- Ba2FeSbO6 (Fm-3m): DFT-HSE06 (remark: not the ground state) magnetic moment 0.50 μB/atom
- MgMn₃SeSTe₂ (Pm, no. 6): mBJ (remark: not the ground state) magnetic moment 1.88 μB/atom